Computed values

At the PBEsol level, Ca8AgAu3 [P422] shows a volume of 28.7 Å3/atom.

At the LDA level, PtPdNi2Si2 [P4mm] (-0.8% uniaxial strain along [001]) shows a volume of 12.2 Å3/atom.